We ran HISS on Be_{Sn} in Ca2SnO4 (calcium orthostannate) (Pbam, No. 55) (1 in 4) and found that its calculated widest gap near the Fermi level is 2.894 eV, its calculated gap between filled and empty levels is 2.894 eV, its net spin moment of the cell is 2 μB and its largest spin moment on one atom is 0.845 μB. In the lab, undoped Ca2SnO4 (Pbam) shows a band gap of 5.05 eV. We ran hybrid DFT (HSE06) on the (001) facet of Sc3PdGe3 (scandium palladium germanide) (C2/m, No. 12) (12.3 Å film) (remark: doubtful: it includes the strain energy of another functional's geometry) and found that its surface energy is 1.4 J/m2. When Cd substituting for Ga (4-fold site) in YAu2Ga2 (Cmme) (1 in 12) is calculated with DFT (r2SCAN), the density of states within about 0.4 eV of the Fermi level is 0.417 states/eV per atom. When H_{i} (q = 0) in Co-Pt compound Co5Pt7 (Cm, No. 8) (36-atom cell) is calculated with DFT (r2SCAN), the density of states within about 0.4 eV of the Fermi level is 0.741 states/eV per atom, the spin polarisation near the Fermi level is -44.84 %, the net spin moment of the cell is 37.27 μB and the largest spin moment on one atom is 2.239 μB. When a neutral Ge-on-Si antisite (next to 2 Ge and 2 Sn) in SnGe4Si (P1) (24-atom cell) is calculated with DFT (LDA), the density of states within about 0.4 eV of the Fermi level is 0.066 states/eV per atom. We ran BLYP on the (100) facet of LaHS2 (P2_1/m, No. 11) (15.6 Å film) and found that its ionization energy is 5.4 eV. When the (100) surface of MoFeRhNi (I-4m2) (3.6 Å film) is calculated with DFT (r2SCAN) (remark: doubtful: it includes the strain energy of another functional's geometry), the surface energy is 2.7 J/m2. We ran HISS on the (100) surface of TaNi4Ga (C2/m) (8.5 Å film) (remark: doubtful: it includes the strain energy of another functional's geometry) and found that its surface energy is 2.1 J/m2. We ran BEEF-vdW on VRh (P4/mmm) and found that its density of states within about 0.2 eV of the Fermi level is 1.102 states/eV per atom and its mean Fermi velocity is 4.378 10⁵ m/s. When RuZn2Si (P63/mmc) is calculated with hybrid DFT (HSE06) (remark: doubtful: it includes the strain energy of another functional's geometry), the energy of formation is -0.3 eV/atom. When the (001) facet of Li2SnF6 (lithium hexafluorostannate) (P4_2/mnm, No. 136) (9.2 Å film) is calculated with DFT (LDA), the surface energy is 0.5 J/m2. We ran DFT (PBEsol) on a thin film exposing the (001) face of YSc2Te4 (yttrium scandium telluride) (about 13 Å thick (on the ordered crystal's own axes)) and found that its work function is 4.8 eV.